## Hf3Zr5C2N6 (space group Pm)
LDA results
remark: doubtful: it includes the strain energy of another functional's geometry
energy of mixing from Hf4CN3 and Zr4CN3 in the R-3m structure: 6.014 meV/atom